Calculated properties

compound; symmetry; method; result
LaZnInS3; Pnma; r2SCAN; average volume per atom 24 Å³ per atom
CrGeSe3; R-3; r2SCAN+rVV10; average spin moment per Cr atom including induced moments 3 μ_B
Rb2TlNiF6; R-3; r2SCAN+U; "occupation n_4p per Rb atom 6.0; mean energy of the filled rubidium 4p states measured from the valence band edge -9.67 eV; occupation n_6s per Tl atom 1.2; mean energy of the filled thallium 6s states measured from the valence band edge -3.83 eV; occupation n_6p per Tl atom 0.5; mean energy of the filled thallium 6p states measured from the valence band edge -5.13 eV"
Sr2In3Ga4Al intermetallic; No. 115; r2SCAN; "reflectivity at 450 nm 63 %; reflectivity at 550 nm 59 %; reflectivity at 633 nm 60 %; reflectivity at 650 nm 60 %"
Cu2Au3Ga2 intermetallic; No. 12; r2SCAN; "abs(CQ) for Ga 30.8 MHz; highest ν_NQR(Ga) 15.4 MHz"
C22H15Cl2O6P; No. 1; r2SCAN+rVV10; me* 16.00 m0
Pb13O10Br6; No. 15; r2SCAN shifted to the HSE06 gap; "direct absorption onset at α = 1 μm⁻¹ 3.07 eV; calculated E_onset − Eg 0.12 eV; direct absorption onset at α = 10 μm⁻¹ 4.05 eV; α_dir(589 nm) 0.00 per μm; ideal solar cell efficiency for a 0.5 μm thick absorber with direct absorption only 3.7 %"
BaAg9In2 intermetallic; No. 166; r2SCAN; "Ba 5d contribution to N(EF) in states per eV per Ba atom 0.73; Ag 4d contribution to N(EF) in states per eV per Ag atom 0.044; In 5s contribution to N(EF) in states per eV per In atom 0.093; In 5p contribution to N(EF) in states per eV per In atom 0.73"
In2SnBi intermetallic; No. 123; r2SCAN+rVV10; "perceptual lightness L* 91; CIE 1976 a* coordinate -2; CIELAB yellow-blue coordinate b* -1; C* 2"
yttrium palladium platinum silicide (YPdPtSi2); No. 129; r2SCAN; "shortest Pt–Si distance 2.39 Å; shortest Pd–Si distance 2.47 Å; shortest Y–Si distance 3.17 Å"
C18H34Ge4S2; P-1; r2SCAN+rVV10; m*h,b 1.2 m0
vanadium oxide (V6O11); No. 63; r2SCAN+U; shortest V–O distance 1.70 Å
Pt3Cu5 intermetallic; No. 12; r2SCAN; "Bader partial charge averaged over Pt sites -0.51 e; Bader partial charge averaged over Cu sites 0.31 e"
YCo4Al intermetallic; No. 216; r2SCAN; "reflectivity at 450 nm 53 %; reflectivity at 550 nm 59 %; reflectivity at 633 nm 60 %; reflectivity at 650 nm 60 %"
ThNH; No. 216; r2SCAN; "occupation n_1s per H atom 1.1; mean energy of the filled hydrogen 1s states measured from the valence band edge -2.65 eV"
BaYAuTe3; Pnma; r2SCAN; Eg (r2SCAN, no SOC) 0.89 eV
NdBC; P212121; r2SCAN; K0 114 GPa
praseodymium cobalt boride (PrCo4B); No. 191; r2SCAN; "M_tot (excl. 4f) 4.41 μB per formula unit; magnetization excluding 4f moments 0.66 T; P(EF) in % without 4f magnetic moments -31"
manganese nickel antimonide (Mn2NiSb6); No. 162; r2SCAN; average volume per atom 23 Å³ per atom
potassium barium cobalt bromide (KBaCo2Br8); No. 2; r2SCAN+U+rVV10; magnetic moment 0.0 μ_B/atom
strontium cadmium bismuth arsenide (Sr2CdBiAs); No. 36; r2SCAN+rVV10; "calculated smallest valence-to-conduction band separation at the same k-point 0.61 eV; calculated band gap with SOC 0.28 eV"
ScZrPt2Sn2 intermetallic; No. 160; r2SCAN; mean interband ε″ (800–2500 nm) 9.1
Zn(OH)F; Pnma; r2SCAN; "elastic constant C44 21.0 GPa; elastic constant C55 36.0 GPa; elastic constant C66 35.7 GPa"
Zr5Ag; P4/mmm; r2SCAN; "Zr 4d contribution to N(EF) in states per eV per Zr atom 1.06; Ag 4d contribution to N(EF) in states per eV per Ag atom 0.041"